DFT results

the reaction Mo(CH3)F5* → MoF5* + CH3* on Mo(321) | r²SCAN+rVV10//rev-vdW-DF2 (remark: the same calculation in rev-vdW-DF2 missed its lab check; further bonds break past the saddle) | activation barrier relative to the adsorbed reactant 0.00 eV
gas-phase Br-loss channel [ZnBr2]⁺ → [ZnBr]⁺ + Br | ωB97M-V//ωB97X-D3(BJ) (remark: not checked against measurements) | 0 K dissociation energy 1.67 eV
dissociation of aqueous [Fe(C3H4N2)(H2O)5]²⁺ into [Fe(C3H4N2)(OH)(H2O)4]⁺ and H⁺, ligand, in any protonation state: pyrazole | ωB97M-V/SMD//B3LYP-D4 with 12 explicit outer waters (remark: this method missed its lab check; the method's mean absolute error on like measurements is 1.6 log units) | pK_a at 25 °C 6.3 | standard Gibbs free energy change for the reaction at 25 °C 36.1 kJ/mol
TiN(100) (clean surface), reaction SiMe(NMe2)3 → C7H20N3Si* + H* (by C-H scission, on the surface's metal atoms; SiMe(NMe2)3 = tris(dimethylamino)(methyl)silane), 1.16 nm² surface unit cell | r²SCAN+rVV10 | dTS(C–H) of the bond cleaved in the reaction 1.69 Å | lower bound on the imaginary frequency of the transition state 982 1/cm
N on O's site in amorphous In-Ga-Zn oxide (In:Ga:Zn = 1:3:2), at an O site originally bonded to Ga at 1.82 Å, Ga at 1.88 Å, Zn at 1.94 Å, Fermi level at the conduction band minimum, against ½N2 and ½O2 | HSE06 (relaxed in HSE06) (remark: a learned potential made the glass; not checked against measurements, and a related check on crystals missed; one site in one model) | E_f (q = +1) 5.98 eV | E_f (q = 0) 4.65 eV | E_f (q = -1) 3.56 eV
gadolinium and gallium co-doped monoclinic Hf0.5Zr0.5O2 (P21/c) on 6.25% and 6.25% of cation sites respectively, with 3.12% of O sites vacant for charge compensation, 0 GPa, Hf14Zr14Gd2Ga2O62 quasirandom supercell, single configuration | HSE06 (remark: not checked against measurements) | average ion-clamped dielectric constant ε∞ 4.28
amorphous HfO2 with 6.7 OH per nm², tetrakis(tert-butoxo)hafnium adsorbed on a full inhibitor layer of acetylacetone (enol) (bound by Hacac + OH* → C5H7O2* + H2O; 3.3 per nm²), less one molecule per cell,, 1.19 nm² cell, gas at 10 Pa | transition-state theory on ωB97M-V//r²SCAN+rVV10 (remark: not checked against measurements; crowded by its periodic images; one patch of a glass that a learned potential made; with estimated vibrations) | log10 of the equilibrium fractional coverage by the intact molecule at 250 °C, ignoring reactions -7.7
hydroxylated α-cristobalite SiO2(101) with 4.9 single silanols per nm², etch step (*O)2SiF2 + H2O(g) → (*O)SiF2(OH) + *OH (H2O breaking the Si-O back bond; once the site has reacted with 1 HF), surface unit cell of 1.63 nm² | transition-state theory on ωB97M-V//r²SCAN+rVV10 with a CCSD(T) cluster correction (remark: r2SCAN+rVV10 missed its lab check on barriers; a higher saddle may lie on the way) | log10 of the pseudo-first-order rate constant in s⁻¹ per free site, from the gas at 1 Torr and 25 °C -12.9 | log10 of the pseudo-first-order rate constant in s⁻¹ per free site, from the gas at 1 Torr and 250 °C -6.7 | log10 of the pseudo-first-order rate constant in s⁻¹ per free site, from the gas at 1 Torr and 600 °C -3.3 | base-10 logarithm of the forward rate constant in s⁻¹ at 25 °C, with the adsorbed state as the initial state -12.1 | base-10 logarithm of the forward rate constant in s⁻¹ at 250 °C, with the adsorbed state as the initial state -1.7 | base-10 logarithm of the forward rate constant in s⁻¹ at 600 °C, with the adsorbed state as the initial state 3.8